Computed values

Q: What does PBEsol on r2SCAN geometries give for Hf on Ru's site at the coherent twin boundary on (10-11) in Ru (space group P63/mmc) (remark: not checked against measurements; the reference site may not be converged)?
A: The E_seg at the tighter in-plane site of the fault, negative for binding is 0.272 eV and the ΔE_seg (most favorable site near the fault, negative = segregation favored) is -0.554 eV.